Calculated properties

formula, space group, system, method, remark, result
ZnInGaO4, #160, "La atom occupying a Ga lattice site, direction-averaged, ordered cell, neutral charge state, n_def = 1×10^20 cm^-3", PBEsol (partly with r²SCAN force constants) + T-matrix and Boltzmann transport, "the same calculation in r2SCAN missed its lab check; the real, disordered material conducts heat much less well; probably a little high, from the phonon mesh", loss of lattice thermal conductivity (LTC) at 300 K 24 %; defect contribution to the thermal resistivity at 300 K 14 m K/kW
gas-phase reaction Mo(CO)5(CNMe) → Mo(CO)4(CNMe) + CO, -, CNMe: methyl isocyanide, ωB97M(2)//PBE0-D3(BJ), this method missed its lab check, BDE at 298 K 165.8 kJ mol⁻¹
CHCHO* dissociation to C2H2* + O* at the (10-15) surface of ruthenium, -, -, RPBE//rev-vdW-DF2, not checked against measurements, "surface reaction energy ΔE, each adsorbate in its own cell -1.11 eV"
amorphous Al2O3 surface with an OH density of 7.2 nm⁻², -, "reaction O-H* + Zr(NMe2)4 → O-Zr(NMe2)3* + HNMe2 (Zr(NMe2)4 = tetrakis(dimethylamido)zirconium), 1.11 nm² of surface per supercell", rev-vdW-DF2//r²SCAN+rVV10, r2SCAN+rVV10 missed its lab check on barriers; crowded by its periodic images; one patch of a glass that a learned potential made; the slab has a lower form, apparent barrier (transition state vs. separated reactants) -1.68 eV